When ZnAg$_{2}$SiSe$_{4}$ (010) (Pc) is calculated with r²SCAN+rVV10, the IP is 5.86 eV.
When Cd$_{4}$Te$_{4}$O$_{14}$ (010) (P$\bar{1}$) is calculated with r2SCAN, the E$_{surf}$ is 0.82 J m-2.
We ran the study of doping limits (r²SCAN+rVV10, against HSE06's band edges) on Cd$_{4}$Se$_{3}$S (Pmn2$_{1}$) and found that its E$_{C}$ − E$_{F}$ at the n-type doping limit is -0.84 eV and its VBM-referenced Fermi energy at the hole-doping limit is -0.17 eV.
When ZrBa$_{2}$O$_{4}$ (Pbam) is calculated with r2SCAN, the crystal density is 6.00 g/cc, the decomposition energy (negative if stable) is 120 meV/atom and the cohesive energy is 6.28 eV atom⁻¹.
When Ba2ZnO3 (C2/c) (start: r²SCAN) is calculated with G0W0@r²SCAN, the smallest direct quasiparticle gap from G0W0 on top of r2SCAN is 4.89 eV and the direct QP gap minus fundamental QP gap (G_0W_0 from r2SCAN) is 0.00 eV.
We ran r2SCAN on BePd$_{2}$Ti (P4/mmm) and found that its crystal density is 8.46 g/cc, its decomposition energy (negative if stable) is 0 meV/atom, its cohesive energy is 4.75 eV atom⁻¹ and its N(E$_{F}$) is 0.44 per eV per atom.
We ran HSE06 on Mg$_{4}$Sb$_{2}$O$_{9}$ (P$\bar{3}$c1) and found that its magnetic moment per atom is 0.00 μ_B/atom.
We ran r2SCAN on orthorhombic Ir₆DyB₄ (Pmmm, #47) and found that its crystal density is 14.45 g/cc, its decomposition energy (negative if stable) is 170 meV/atom and its N(E$_{F}$) is 0.25 per eV per atom.
When C5H3NI2 (Fmm2) is calculated with HSE06, the theoretical bandgap is 3.87 eV.
When Ga$_{7}$SbP$_{8}$Se$_{32}$ (I222) is calculated with optB86b-vdW, the crystal density is 4.22 g/cc.
When SbS$_{2}$ (C2/m) is calculated with r²SCAN+rVV10, the magnetic moment per atom is 0.00 μ_B/atom.
We ran r²SCAN+rVV10 on Zn$_{3}$MgTe$_{4}$ (001) (I$\bar{4}$2m) and found that its E$_{surf}$ is 0.52 J m-2.
When the (021) surface of YMg11Ni (C2/m) (no spin) is calculated with r2SCAN, the E$_{surf}$ is 0.83 J m-2.
When NdRbS$_{2}$ (R$\bar{3}$m) is calculated with r2SCAN, the crystal density is 4.13 g/cc and the decomposition energy (negative if stable) is -170 meV/atom.
We ran r2SCAN on Sr$_{3}$GeN$_{3}$ (3$\bar{2}$$\bar{1}$2) (R$\bar{3}$) and found that its E$_{surf}$ is 0.68 J m-2.
When orthorhombic AGS (011) is calculated with r2SCAN, the E$_{surf}$ is 0.47 J m-2.